gas-phase dissociative electron attachment e⁻ + SnH2(OMe2) → SnH2⁻ + Me2O | r2SCAN-D4//ωB97X-D3(BJ) (remark: not checked against measurements) | 0 K thermochemical threshold energy -0.66 eV
the gas-phase dissociative ionization e⁻ + HfOBr → HfBr + O⁺ + 2 e⁻ | ωB97M-V//ωB97X-D3(BJ) (remark: not checked against measurements) | 0 K thermochemical threshold energy 21.15 eV
gas-phase EI fragmentation pathway InH2Cl + e⁻ → InH2 + Cl⁺ + 2e⁻ | B2GP-PLYP-D3(BJ)//ωB97X-D3(BJ) (remark: not checked against measurements) | 0 K thermochemical threshold energy 17.06 eV
gas-phase dissociative electron attachment e⁻ + TiCl3(acac) → TiCl3 + acac⁻, acac: acetylacetonato | B2GP-PLYP-D3(BJ)//ωB97X-D3(BJ) (remark: not checked against measurements) | 0 K thermochemical threshold energy 1.30 eV
gas-phase EI fragmentation InH2(NH3) + e⁻ → [InH(NH3)]⁺ + H + 2e⁻ | CCSD(T)//ωB97X-D3(BJ) (remark: not checked against measurements) | 0 K thermochemical threshold energy 8.58 eV
the gas-phase dissociative ionization e⁻ + InEt2Cl → InEt2⁺ + Cl + 2 e⁻ | ωB97M-V//ωB97X-D3(BJ) (remark: not checked against measurements) | 0 K thermochemical threshold energy 10.07 eV
the gas-phase dissociative ionization e⁻ + TiF2(OH)2 → TiF2(OH) + OH⁺ + 2 e⁻ | ωB97M-V//ωB97X-D3(BJ) (remark: not checked against measurements) | 0 K thermochemical threshold energy 17.37 eV
the gas-phase dissociative ionization e⁻ + NiCpF → NiF⁺ + Cp + 2 e⁻ | PBE0-D3(BJ)//ωB97X-D3(BJ) (remark: not checked against measurements) | 0 K thermochemical threshold energy 12.81 eV